DFT results

crystal  symmetry  system  theory  remark  result
clean Cu(111)  -  bis(ethylcyclopentadienyl)ruthenium adsorbed on a full inhibitor layer of aniline (bound by aniline → C6H6N* + ½ H2; 5.4 per nm²), 1.48 nm² surface unit cell  optB88-vdW//r2SCAN+rVV10  not checked against measurements  molecular adsorption energy (negative if bound) -0.63 eV
amorphous SiO2 surface with 4.1 OH groups per nm²  -  band of the C-C stretch of CH bonded to two C (mixed with the bend of CH bonded to two C; skeletal bend at Si bonded to C and three O; the 3rd highest in wavenumber of 4 such; one mode per cell) at the reacting site after the step O-H* + SiPh(OMe)3 → O-SiPh(OMe)2* + MeOH, 1.5 nm² supercell  r2SCAN+rVV10  one small patch, and a learned potential made the glass; the product may have lower forms  mean length of the stretching bonds 1.400 Å; Cartesian force constant between the bond's two atoms (along the bond) 30.6 eV/Å²; share of the named motion in the band 55 %
free-standing GaS monolayer with Ga at the S site  -  -  r2SCAN+rVV10  the same atoms are lower as another defect; such values missed their lab check  transition level above valence band (+2/+1) -0.51 eV; transition level below conduction band (+2/+1) 3.32 eV; transition level relative to the vacuum level (+2/+1) -7.00 eV; transition level above valence band (+1/0) 0.52 eV; transition level below conduction band (+1/0) 2.28 eV; transition level relative to the vacuum level (+1/0) -5.97 eV
HfSiO4  I41/amd  Ge on Hf's site, charge -1, spin 1/2, about C2v symmetry, nucleus: Si with 4 O at 1.62 to 1.63 Å, 3.5 Å from the atom with the most spin, mean of 2 alike  r2SCAN on HSE06 geometries  this charge is never the stable one; the isotropic part lacks core polarization  isotropic ²⁹Si hyperfine coupling a -20.6 MHz; axial ²⁹Si hyperfine coupling b (A∥ = a + 2b) -1.93 MHz
GaN  -  gallium-site cobalt, charge-state-specific ground-state geometry  DFT-HSE06  not checked against measurements  change in formation energy at a hydrostatic volume change of -1.5% (charge +1, Fermi level at the valence band top) -4 meV; change in formation energy at a hydrostatic volume change of +1.5% (charge +1, Fermi level at the valence band top) 3 meV; change in formation energy at -2% biaxial strain in the (001) plane (charge +1, Fermi level at the valence band top) 46 meV; change in formation energy at +2% biaxial strain in the (001) plane (charge +1, Fermi level at the valence band top) 70 meV; change in formation energy at -1% strain under uniaxial stress along [100] in the most favourable orientation (charge +1, Fermi level at the valence band top) 46 meV; change in formation energy at +1% strain under uniaxial stress along [100] in the most favourable orientation (charge +1, Fermi level at the valence band top) 25 meV
wurtzite AlN with 8.33% Sc on the cation sublattice  -  (0001) film, 0% biaxial strain, one Al44Sc4N48 SQS, lowest-barrier unconstrained switching path found, 48 f.u.  r2SCAN+rVV10  not checked against measurements  switching barrier 83.5 meV per formula unit
gas-phase dissociation GaMe2(NEt2)⁺ → GaMe(NEt2) + CH3⁺  -  -  ωB97M-V//ωB97X-D3(BJ)  not checked against measurements  dissociation energy at 0 K 5.77 eV
otherwise clean Si(001)-2×1, with its top two layers of Ge  -  reaction Cl* + H* → HCl(g) (recombinative desorption) at neighbouring atoms of two dimers in one row (Ge-Cl and Ge-H), surface cell area 2.36 nm²  transition-state theory on rev-vdW-DF2//r2SCAN+rVV10  r2SCAN+rVV10 missed its lab check on barriers; a state with two lone dangling bonds may have a lower, spin-polarized form; the products lie above the transition state  log10 of the rate constant of crossing the barrier in s⁻¹ (400 °C) 5.2; log10 of the rate constant of crossing the barrier in s⁻¹ (600 °C) 7.0; log10 of the rate constant of crossing the barrier in s⁻¹ (800 °C) 8.1; log10 of the rate constant of crossing the barrier in s⁻¹ (1000 °C) 8.8
AlN  -  aluminum-site magnesium, q = -1, n_def = 1 × 10²⁰ cm⁻³, no scattering by free carriers  HSE06 (partly with r2SCAN force constants) + T-matrix and Boltzmann transport  the same calculation in r2SCAN missed its lab check on dopants that give free carriers  mean phonon-defect scattering rate from the mass change alone (2 THz) 0.0011 ns⁻¹; mean phonon-defect scattering rate from the mass change alone (3 THz) 0.0059 ns⁻¹; mean phonon-defect scattering rate from the mass change alone (4 THz) 0.020 ns⁻¹; mean phonon-defect scattering rate from the mass change alone (6 THz) 0.13 ns⁻¹; mean phonon-defect scattering rate from the mass change alone (8 THz) 0.95 ns⁻¹; mean phonon-defect scattering rate from the mass change alone (12 THz) 1.8 ns⁻¹
amorphous In-Ga-Zn oxide (In:Ga:Zn = 1:1:4)  -  O atom (bonded to 4 Zn; 3.95 Å from the defect) at an O vacancy (charge +2; the missing O was bonded to 1 In and 3 Zn; nearest metals In at 2.0 Å, Zn at 2.4 Å, Zn at 2.4 Å, Zn at 2.5 Å and Zn at 3.1 Å)  HSE06 on r2SCAN geometries  such values missed their lab check; a learned potential made the glass  quadrupole coupling C_Q of ¹⁷O -2.06 MHz
Ti-doped Pbcn HfO2 (18.8 cat.% Ti)  -  zero external stress, random alloy modelled by one Hf26Ti6O64 SQS  DFT-PBEsol  not checked against measurements  shortest edge of the pseudocubic cell 4.843 Å; middle edge of the pseudocubic cell 5.135 Å; longest edge of the pseudocubic cell 5.673 Å
gaseous CF3O  -  name: trifluoromethoxy radical  B2GP-PLYP-D3(BJ)//ωB97X-D3(BJ)  not checked against measurements; DFT may falsely share the charge between the ion's pieces  adiabatic ionization energy (the cation is much stretched) 12.75 eV
low-density a-InGaZnO4 model with ρ = 5.24 g·cm⁻³  -  O atom (neighbours Zn at 1.90 Å (which has 4 O), In at 2.08 Å (4 O), Zn at 2.16 Å (4 O), In at 2.23 Å (5 O); 3.98 Å from the defect) at an O vacancy (charge +2; the missing O was bonded to 3 In and 1 Zn; nearest metals In at 2.4 Å, In at 2.6 Å, Zn at 2.8 Å, In at 3.2 Å and Zn at 3.3 Å)  LAK on r2SCAN geometries  such values missed their lab check; a learned potential made the glass; includes a lasting rearrangement of the glass  quadrupole coupling C_Q of ¹⁷O 3.33 MHz; field-gradient asymmetry η 0.54
m-HfO2  -  hafnium-site chromium, charge -1, spin 3/2, about C1 symmetry, nucleus: Cr with 6 O at 1.92 to 2.23 Å, part of the defect and with the most spin  DD-PBE0 on HSE06 geometries  not checked against measurements  quadrupole coupling eQVzz/h of ⁵³Cr 5.14 MHz
gas-phase reaction HfCp2Cl2 + H2O → HfCp2Cl(OH) + HCl  -  -  r2SCAN-D4//PBE0-D3(BJ)  not checked against measurements  reaction enthalpy at 298 K 40.9 kJ/mol
t-phase ZrO2 (space group P42/nmc) with 3.12 cation% Ca and 6.25 cation% Nb  -  zero external stress, random alloy modelled by one Zr29Nb2CaO64 SQS  r2SCAN+rVV10  not checked against measurements  mean optical permittivity 5.13
wurtzite GaN co-doped with Mg (8.33% of cation sites) and Zr (8.33% of cation sites)  -  film orientation (0001), +2% biaxial strain, Ga40Mg4Zr4N48 simulation cell, one quasi-random structure  r2SCAN+rVV10  -  mean Bader charge of Ga 1.65 e; mean Bader charge of Mg 1.70 e; mean Bader charge of Zr 2.31 e; mean Bader charge of N -1.71 e
wurtzite GaN with Zn on 18.8% of the cation sites and compensating vacancies on 6.25% of the N sites  -  zero stress, single Ga39Zn9N45 SQS, homogeneous polarization switching via the nonpolar h-BN-like phase  DFT (LDA)  -  spontaneous polarization (half the charge switched along c) 122.0 μC/cm²
reaction RuO(EtCp)* → Ru(EtCp)* + O* on Ru(10-15)  -  -  RPBE//rev-vdW-DF2  this method puts whole depositions too far uphill  reaction energy (each species adsorbed separately) -1.06 eV
InAl7N8  Cm  As on N's site, an ordered alloy, on the 2a site with 4 Al neighbours at a mean 1.94 Å, with the pure elements as reservoirs  DFT-HSE06  not checked against measurements  formation energy with Fermi level in mid gap 3.74 eV; most stable charge with Fermi level in mid gap 0.00 e; formation energy with Fermi level at valence band top (charge +2) 2.10 eV; formation energy with Fermi level at valence band top (charge +1) 2.65 eV; formation energy with Fermi level at valence band top (charge 0) 3.74 eV
amorphous Ga-Zn oxide (Ga:Zn = 5:1)  -  O atom (bonded to 2 Ga and 1 Zn; 3.04 Å from the defect) at interstitial H (charge +1; as a hydroxyl; nearest metals Ga at 2.4 Å, Ga at 2.6 Å, Ga at 2.6 Å, Ga at 2.8 Å and Ga at 3.4 Å)  LAK on r2SCAN geometries  such values missed their lab check; a learned potential made the glass; includes a lasting rearrangement of the glass  quadrupole coupling C_Q of ¹⁷O 4.43 MHz
Σ67 (337) CSL boundary with symmetric tilt about [1-10] in FCC iridium  -  -  RPBE  the same calculation in r2SCAN missed its lab check  grain boundary energy 1.282 J/m²
SiHN(C(CH3)(NCH(CH3)2))(CH(CH3)2)* on Ni/Si-terminated NiSi(111)  -  -  rev-vdW-DF2  this method missed its lab check; the surface itself rearranges  formation energy (against CH4(g), NH3(g), SiH4(g) and H2(g)) 4.33 eV
reactant-complex minimum on the gas-phase potential energy surface for Al(CH3)3 + SiF(OH)(OSiH3)2 → Al(OSiF(OSiH3)2)(CH3)2 + CH4  -  singlet; second reactant: a molecular model of a silanol beside a fluoride; surface modeled: silica  ωB97X-D3(BJ)  -  entropy at 298 K and 1 bar relative to the separated reactants -197.5 J/(mol K); total Hirshfeld charge on the first reactant's atoms -0.22 e
the reaction CpH* → (Cp)* + H* on Al-terminated RuAl(100)  -  -  harmonic transition-state theory on RPBE//rev-vdW-DF2  -  log10 of the forward rate constant in s⁻¹ (200 °C) 6.4; log10 of the forward rate constant in s⁻¹ (300 °C) 7.7; log10 of the forward rate constant in s⁻¹ (400 °C) 8.6; log10 of the backward rate constant in s⁻¹ (300 °C, per site at unit coverages) 4.5; log10 of the reaction probability per collision from the gas (300 °C) -5.3
hydroxylated α-Al2O3(0001) (15.3 bridging OH/nm²)  -  Al atom (in AlCl; bonded to Cl, and to 3 O of the surface) of the adsorbed product of the step O-H* + O-AlMeCl* → (O)2AlCl* + CH4 (earlier: AlMe2Cl monomer binds at O-H and loses Me as CH4), θ = 0.73 nm⁻²  PBEsol ΔSCF on r2SCAN+rVV10 geometries  not checked against measurements; the product may have lower forms  core-level Al 2p3/2 binding-energy shift (relative to Al bonded to 2 C and Cl in gaseous AlMe2Cl) -2.51 eV
gas-phase dissociation NiI(NH2)⁺ (rearranged) → NiI + NH2⁺  -  -  ωB97M-V//ωB97X-D3(BJ)  not checked against measurements; a ground state's spin is unsure  dissociation energy at 0 K 4.90 eV
Al(C2H5)F2/γ-TiAl(110) (Al-terminated)  -  -  RPBE//rev-vdW-DF2  the same calculation in rev-vdW-DF2 missed its lab check  adsorption energy (negative if bound) -1.24 eV; formation energy (against Al(s), CH4(g), HF(g) and H2(g)) -2.19 eV
TiN(111), with a full layer of O in the places of the next N, and H on one O in three  -  N atom (bonded to 2 H and 2 C) of intact adsorbed HNMe2, coverage 1.08 per nm²  r2SCAN ΔSCF on r2SCAN+rVV10 geometries  not checked against measurements; an idealized termination; at best metastable, as a reacted form is lower  initial-state part of the N 1s shift (relative to N bonded to H and 2 C in gaseous HNMe2, after adding the adsorbate-free surface's work function) 2.39 eV
interstitial-type H defect near the boundary of non-crystalline HfO2 on non-crystalline InGaZn4O7  -  z = 1.1 Å into a-InGaZn4O7 (z = 0 at interface 1), nearest bonded atoms 1 O at q = +1, 1 Hf and 1 Zn at q = -1, ε_F = ε_VBM of a-InGaZn4O7, μ set by molecular H2  HISS  one site in one model; not checked against measurements  formation energy (charge +1) -3.58 eV; formation energy (charge -1) 4.11 eV
the reaction HfNF* → HfF* + N* on Hf/N-terminated HfN(100)  -  -  rev-vdW-DF2  the saddle has no imaginary mode on a rigid slab; the program warned about an electronic state  Hf-N distance in the transition state (breaking bond) 3.23 Å; net Bader charge on the adsorbate in the transition state -1.07 e; zero-point correction to the forward barrier -0.03 eV
HF-mediated Al–Sb bond scission in the AlSb model cluster Al(OH)2(H2O)-SbH2 in water  -  3 added explicit waters, c(etchant) = 1 mol/L, via initial addition of the new group to the metal  ωB97M-V/C-PCM//B3LYP-D4  this method missed its lab check; includes the metal's uptake of water; the metal may hold too few waters  Gibbs energy of the product complex relative to the separated reactants (25 °C) -108.9 kJ/mol